Calculated properties

4H-SiC in P63mc, B on C's site next to interstitial C, 4H polytype, charge 0, spin 1/2, on the quasi-cubic site of C, about Cs symmetry, nucleus: C with 4 Si at 1.88 to 1.91 Å, 2.99 Å from the atom with the most spin by DD-PBE0 on HSE06 geometries (remark: this charge is never the stable one) -> isotropic ¹³C hyperfine coupling a 12.7 MHz, axial ¹³C hyperfine coupling b (A∥ = a + 2b) 1.00 MHz, net spin on the atom (in its Voronoi cell) 0.009 electrons